Simulation summary

F8HgLu2 (space group No. 8)
functional: HSE06
ΔHf: -3.4 eV/atom

CsTaCl6 (space group C2/c)
functional: HSEsol
ΔHf: -1.7 eV/atom
expt.: CsTaCl6 (phase not stated): formation enthalpy -1410 kJ/mol (single crystal, 298 K)

C2H4OBr2 (space group P-1), no spin
functional: r²SCAN+D4
ΔHf: -0.3 eV/atom

AgF6ScTl2 (space group No. 225)
functional: r²SCAN
ΔHf: -2.7 eV/atom

CrNi6Si (space group No. 123), treated as non-magnetic
functional: r²SCAN
ΔHf: -0.1 eV/atom

LiMoNaO4 (space group No. 74)
functional: r²SCAN
ΔHf: -2.3 eV/atom

As3Cs2MoTc2 (space group No. 38)
functional: r²SCAN+rVV10
ΔHf: -0.5 eV/atom

Al2CaO6Th (space group No. 11)
functional: HSE06
ΔHf: -3.4 eV/atom

cesium tetraiodogallate (space group No. 216)
functional: r²SCAN+rVV10
ΔHf: -0.9 eV/atom

CuF5K (space group No. 129)
functional: r²SCAN
ΔHf: -1.8 eV/atom

NaNbS2 (space group No. 194)
functional: GGA-PBE
ΔHf: -1.2 eV/atom

Ac2BiBr3O3 (space group No. 11)
functional: r²SCAN
ΔHf: -2.6 eV/atom